Calculated properties

chlorinated α-Al₂O₃(0001) surface with 5.1 nm⁻² terminal Cl and 5.1 nm⁻² bridging OH, C atom (in C9H24HfN3; bonded to 3 H and C; one of 3 alike) of the adsorbed product of the step O-H* + Hf(NEtMe)4 → O-Hf(NEtMe)3* + HNEtMe, adsorption density 0.73 nm⁻² by r2SCAN ΔSCF on r2SCAN+rVV10 geometries (remark: not checked against measurements; the product may have lower forms) → core-level C 1s binding-energy shift (relative to C bonded to 3 H and C in gaseous Hf(NEtMe)4) 1.14 eV, initial-state part of the C 1s shift (relative to C bonded to 3 H and C in gaseous Hf(NEtMe)4) 2.01 eV, final-state (screening) part of the C 1s shift (relative to C bonded to 3 H and C in gaseous Hf(NEtMe)4) -0.87 eV
am-SiO₂ with a surface OH concentration of 4.1 per nm², C atom (in C8H11O2Si; bonded to 3 H and O; one of 2 alike) of the adsorbed product of the step O-H* + SiPh(OMe)3 → O-SiPh(OMe)2* + MeOH, adsorption density 0.69 nm⁻² by HSE06 ΔSCF on r2SCAN+rVV10 geometries (remark: not checked against measurements; one small patch, and a learned potential made the glass; the surface is metastable, as it has a lower form; the product may have lower forms) → core-level C 1s binding-energy shift (relative to C bonded to 3 H and O in gaseous SiPh(OMe)3) 0.30 eV
clean Mo(110) surface, C atom (bonded to H and 2 C, and to 2 Mo of the surface; one of 2 alike) of intact adsorbed (benzene)(1,3-cyclohexadiene)ruthenium, adsorption density 0.89 nm⁻² by RPBE ΔSCF on r2SCAN+rVV10 geometries (remark: not checked against measurements; partly dissociated, with a bond stretched by over 18%) → core-level C 1s binding-energy shift (relative to C bonded to H, 2 C and Ru in gaseous Ru(C6H6)(chd), a weighted mean over 7 such atoms, after adding the adsorbate-free surface's work function) -0.88 eV
bare monoclinic HfO2(-111), C atom (in C12H10Co2O6; bonded to 3 C and Co) of reacted dicobalt hexacarbonyl tert-butylacetylene (rearranged), coverage 0.76 per nm² by PBEsol ΔSCF on r2SCAN+rVV10 geometries (remark: not checked against measurements; other products may be lower; less sure, as electrons probably drifted into a level that the hole pulls down) → core-level C 1s binding-energy shift (relative to C bonded to 2 C and 2 Co in gaseous CCTBA) -0.02 eV
atomistic model 4 of SiO₂ on the basal planes of 4H-SiC, C atom (bonded to 1 H at 1.08 Å and 3 C at 1.64 to 1.65 Å; 0.9 Å from the defect's centre; 0.9 Å into the 4H-SiC from the interface at the Si face (0001) of 4H-SiC) at a regular C-C bond with added F (charge -1; 0.2 Å into the 4H-SiC from the interface at the Si face (0001) of 4H-SiC) in a stack by HSE06 ΔSCF (remark: atoms' shifts narrowly missed their lab check; one small model of the interface; the passivant doesn't stay bonded at the defect) → core-level C 1s binding-energy shift (relative to the same atom without the defect) -0.61 eV
clean β-Si₃N₄(0001) surface, C atom (bonded to 3 H and N; C-N 1.47 Å; one of 9 alike) of intact adsorbed Ta(NMe2)5, adsorption density 0.67 nm⁻² by r2SCAN ΔSCF on r2SCAN+rVV10 geometries (remark: not checked against measurements; the surface is metastable, as it has a lower form; at best metastable, as a reacted form is lower) → core-level C 1s binding-energy shift (relative to C bonded to 3 H and N in gaseous Ta(NMe2)5) 0.94 eV, initial-state part of the C 1s shift (relative to C bonded to 3 H and N in gaseous Ta(NMe2)5) 1.88 eV, final-state (screening) part of the C 1s shift (relative to C bonded to 3 H and N in gaseous Ta(NMe2)5) -0.94 eV
bare (1̄11) surface of monoclinic ZrO₂, C atom (bonded to 3 F and C) of intact adsorbed CF3COOH, adsorption density 0.75 nm⁻² by r2SCAN ΔSCF on r2SCAN+rVV10 geometries (remark: not checked against measurements; at best metastable, as a reacted form is lower; a bond of the surface opens) → core-level C 1s binding-energy shift (relative to C bonded to 3 F and C in gaseous CF3COOH) -2.22 eV, initial-state part of the C 1s shift (relative to C bonded to 3 F and C in gaseous CF3COOH) -0.90 eV, final-state (screening) part of the C 1s shift (relative to C bonded to 3 F and C in gaseous CF3COOH) -1.32 eV
clean Cu(111) surface, C atom (bonded to H and 2 C, and to Cu of the surface; one of 2 alike) of intact adsorbed ScCp3, adsorption density 1.14 nm⁻² by PBEsol ΔSCF on r2SCAN+rVV10 geometries (remark: not checked against measurements; partly dissociated, with a bond stretched by over 18%) → core-level C 1s binding-energy shift (relative to C bonded to H, 2 C and Sc in gaseous ScCp3, after adding the adsorbate-free surface's work function) -0.54 eV
Si(100)-(2×1), with one F on each dimer atom, C atom (bonded to H, 2 C and Hf; one of 5 alike) of intact adsorbed HfCp(NMe2)3, coverage 0.85 per nm² by r2SCAN ΔSCF on r2SCAN+rVV10 geometries (remark: not checked against measurements; partly dissociated, with a bond stretched by over 18%; at best metastable, as a reacted form is lower) → core-level C 1s binding-energy shift (relative to C bonded to H, 2 C and Hf in gaseous HfCp(NMe2)3) 0.64 eV, initial-state part of the C 1s shift (relative to C bonded to H, 2 C and Hf in gaseous HfCp(NMe2)3) 1.59 eV, final-state (screening) part of the C 1s shift (relative to C bonded to H, 2 C and Hf in gaseous HfCp(NMe2)3) -0.95 eV
pristine C54 TiSi₂(001), C atom (bonded to H, C and 2 Co, and to Ti of the surface) of intact adsorbed dicobalt hexacarbonyl tert-butylacetylene, adsorption density 0.64 nm⁻² by PBEsol ΔSCF on r2SCAN+rVV10 geometries (remark: not checked against measurements; the thin slab distorts; the surface is metastable, as it has a lower form; partly dissociated, with a bond stretched by over 18%) → core-level C 1s binding-energy shift (relative to C bonded to H, C and 2 Co in gaseous CCTBA, after adding the adsorbate-free surface's work function) -2.79 eV
clean CoSi₂(111) surface with Si–Co–Si trilayer termination, C atom (bonded to 3 H and N; one of 8 alike) of intact adsorbed Hf(NMe2)4, adsorption density 0.91 nm⁻² by PBEsol ΔSCF on r2SCAN+rVV10 geometries (remark: not checked against measurements) → core-level C 1s binding-energy shift (relative to C bonded to 3 H and N in gaseous Hf(NMe2)4, a mean over 8 such atoms, after adding the adsorbate-free surface's work function) -0.29 eV
clean W(110) surface, C atom (bonded to H and 2 C, and to 3 W of the surface) of intact adsorbed Ru(EtCp)2, adsorption density 0.88 nm⁻² by RPBE ΔSCF on r2SCAN+rVV10 geometries (remark: not checked against measurements; partly dissociated, with a bond stretched by over 18%) → core-level C 1s binding-energy shift (relative to C bonded to H, 2 C and Ru in gaseous Ru(EtCp)2, 1.43, 1.43 and 2.18 Å from its heavy neighbours, after adding the adsorbate-free surface's work function) -0.49 eV
hydroxylated anatase TiO2(001), with 4.7 terminal OH per nm², C atom (in C6H16N2Ti; bonded to 3 H and C; one of 2 alike) of the adsorbed product of the step O-H* + O-Ti(NEtMe)3* → (O)2Ti(NEtMe)2* + HNEtMe (earlier: Ti(NEtMe)4 binds at O-H and loses NEtMe as HNEtMe), coverage 0.78 per nm² by HSE06 ΔSCF on r2SCAN+rVV10 geometries (remark: not checked against measurements; the real surface's full reconstruction is left out; the product may have lower forms) → core-level C 1s binding-energy shift (relative to C bonded to 3 H and C in gaseous Ti(NEtMe)4) 0.29 eV
amorphous Si2N2O with 1.7 NH2, 3.4 OH and 3.4 NH per nm², C atom (bonded to 3 H and Al; one of 3 alike) of intact adsorbed AlMe3, coverage 0.85 per nm² by PBEsol ΔSCF on r2SCAN+rVV10 geometries (remark: not checked against measurements; one small patch, and a learned potential made the glass; the surface is metastable, as it has a lower form) → core-level C 1s binding-energy shift (relative to C bonded to 3 H and Al in gaseous AlMe3) -1.60 eV
hydroxylated β-Ga₂O₃(010) surface with 5.8 terminal and 5.8 bridging OH groups per nm², C atom (in C2H6GaO; bonded to 3 H and O) of the adsorbed product of the step O-GaMe2* + N2O → O-GaMe(OMe)* + N2 (earlier: GaMe3 binds at O-H and loses Me as CH4), adsorption density 0.73 nm⁻² by PBEsol ΔSCF on r2SCAN+rVV10 geometries (remark: not checked against measurements; the product may have lower forms) → core-level C 1s binding-energy shift (relative to C bonded to 3 H and Ga in gaseous GaMe3) 1.54 eV
bare Al(111), C atom (in C8H13Pt; bonded to H, 2 C and Pt; one of 4 alike) of the adsorbed product of the step Pt(MeCp)Me3 → Pt(MeCp)Me2* + Me*, coverage 0.91 per nm² by r2SCAN ΔSCF on r2SCAN+rVV10 geometries (remark: not checked against measurements; the product may have lower forms) → core-level C 1s binding-energy shift (relative to C bonded to H, 2 C and Pt in gaseous Pt(MeCp)Me3, C-C 1.43 Å, C-Pt 2.33 Å, after adding the adsorbate-free surface's work function) -1.47 eV, initial-state part of the C 1s shift (relative to C bonded to H, 2 C and Pt in gaseous Pt(MeCp)Me3, C-C 1.43 Å, C-Pt 2.33 Å, after adding the adsorbate-free surface's work function) 0.34 eV, final-state (screening) part of the C 1s shift (relative to C bonded to H, 2 C and Pt in gaseous Pt(MeCp)Me3, C-C 1.43 Å, C-Pt 2.33 Å, after adding the adsorbate-free surface's work function) -1.81 eV